{"formula": "NaInS2", "sg": "P3m1", "xc": "DFT-LDA", "remark": "doubtful", "orientationally averaged effective hole mass (harmonic average) [m₀]": 0.689}
{"formula": "AlAsO4", "sg": "Cmmm", "xc": "DFT-LDA", "orientationally averaged effective hole mass (harmonic average) [m₀]": 1.228}
{"formula": "ZnWN2", "sg": "P63/mmc", "xc": "DFT-LDA", "remark": "doubtful: the gap is so narrow that the bands may be inverted", "orientationally averaged effective hole mass (harmonic average) [m₀]": 0.661}
{"formula": "Li2YAlSeS3", "sg": "Pm", "xc": "AM05", "orientationally averaged effective hole mass (harmonic average) [m₀]": 0.465}